Calculated properties

formula & functional & remark & Hirshfeld charge on the Al in the product [e] & Hirshfeld charge on the Ge in the product [e] \\
\hline
the gas-phase insertion AlCl3 + GeH2 → Al(GeH2Cl)Cl2 & ωB97X-D3(BJ) & the bond is only partly broken in the product & 0.36 & 0.22 \\